DFT results

- cubic Na3SbS4: r²SCAN density 2.87 g/cm³, decomposition energy (negative if stable) 5 meV per atom, atomization energy per atom 3.13 eV/atom
- TiVB2 (Pnma): the learned potential PET-OMATPES, at its own relaxed structure and not DFT's equilibrium volume predicted by a machine-learned interatomic potential 10.20 Å³ per atom, E_f (MLIP energies, MLIP-relaxed geometries) -0.704 eV/atom, ΔE_MLIP vs. competing phases (all phases MLIP-relaxed) 201 meV per atom
- ZrCl3 (P-62m, #189): r²SCAN+rVV10 formation enthalpy -2.1 eV/atom [lab value: ZrCl3 (phase not stated): formation enthalpy -178.6 kcal/mol, or -1.936 eV/atom (298 K)]
- LiNbO3 (C2/m, #12): r²SCAN density 2.84 g/cm³, decomposition energy (negative if stable) 135 meV per atom, atomization energy per atom 5.97 eV/atom [lab value: LiNbO3 (trigonal 3m, R3c): density 4.64 g/cm³ (single crystal)]
- PdSiBr7 (P-1, #2): r²SCAN+rVV10 (remark: the magnetic order is undecided) largest local moment 0.49 μB, magnetic polarization J 0.00 T, min(E_non-FM) − EFM -1 meV per magnetic atom
- Li2BaF4 (P6322, #182): r²SCAN formation enthalpy -3.5 eV/atom
- Bi2TeBr (R-3m): HSE calculated electronic band gap 0.0 eV
- Sr3MnN3H (P63/m, #176): r²SCAN (remark: the magnetic order is undecided) magnetization M 0.1 μB per atom
- cubic AlF3: HSE calculated electronic band gap 10.1 eV [lab value: AlF3 (R-3c): band gap 11.0 eV (approximate value)]
- CaMn4Pd3O12 (Im-3, #204): GGA-PBE volume per atom 10 Å³ per atom
- rhombohedral CrI3: r²SCAN+rVV10 density 5.27 g/cm³, decomposition energy (negative if stable) -200 meV per atom, atomization energy per atom 2.67 eV/atom [lab value: CrI3 (hexagonal): density 5.32 g/cm³; CrI3 (phase not stated): cohesive energy 2.39 eV per atom (heats of formation)]
- CdZn(CO3)2 (R-3, #148): r²SCAN magnetization M 0.0 μB per atom
- Bi3CrO6 (P21/m): r²SCAN+U magnetization M 0.0 μB per atom
- Mo7MnC4 (P1, #1): r²SCAN magnetization M 0.0 μB per atom
- LiMnMoF6 (P-31c): r²SCAN volume per atom 12 Å³ per atom
- ZrTeBr6 (C2, #5): optB86b-vdW magnetization M 0.0 μB per atom